Simulation summary

LAK gives Y on Al's site in a stack of amorphous Al2O3 between Mo(110) electrodes with 6.2 more O per nm² (interface #2, 8.5 Å from the electrode's outermost atomic layer, in amorphous Al2O3, CN = 4 (O), 8.9×10¹³/cm²) (remark: one site in one model; the defect moves or rebonds away from this site; includes a wider rearrangement of the stack; not checked against measurements) a formation energy at the electrode's Fermi level (against hcp Y and fcc Al) of 0.24 eV.